First-principles data

crystal; space group; method; result
Zn11GaSn; No. 12; DFT (r2SCAN); "states at the Fermi level per eV per atom of its element (Zn 3d) 0.008; states at the Fermi level per eV per atom of its element (Ga 4s) 0.12; states at the Fermi level per eV per atom of its element (Ga 4p) 0.31; states at the Fermi level per eV per atom of its element (Sn 5s) 0.028; states at the Fermi level per eV per atom of its element (Sn 5p) 0.34"
Hf6CoSn2; No. 189; DFT (r2SCAN); "mean Bader charge (Hf) 0.93 e; mean Bader charge (Co) -2.24 e; mean Bader charge (Sn) -1.66 e"
AuRhS2; P2/c; DFT (r2SCAN); "nearest neighbours (Au–S) 2.33 Å; nearest neighbours (Rh–S) 2.33 Å"
Y8PTe3Se3; No. 166; r2SCAN+rVV10; "unscreened plasma energy of free electrons 2.36 eV; least unscreened plasma energy over polarisations 1.67 eV; lowest plasmon 15.90 eV; plasmonic quality −ε1/ε2 at 633 nm 0.28; sunlight absorbed by an opaque piece 50 %; daylight through a 10 nm film 51 %"
Rb3Pa2USe6; No. 12; r2SCAN+rVV10; volume 30.6 Å³ per atom
C8H16Br2CuN8O2; P21/c; r2SCAN+rVV10; "quadrupole coupling size (O) 11.8 MHz; highest NQR line (O) 3.19 MHz; field gradient Vzz (Br) 28.5 ×10²¹ V/m²; field gradient's asymmetry (Br) 0.23; quadrupole coupling size (Br) 213 MHz; highest NQR line (Br) 107 MHz"
C4H16Cl2N8NiS4; I4; r2SCAN+rVV10; hole mass (in the ab plane) 14 m_e
SrAlSi; No. 187; DFT (r2SCAN); "nearest neighbours (Al–Si) 2.46 Å; nearest neighbours (Sr–Al) 3.38 Å; nearest neighbours (Sr–Si) 3.38 Å"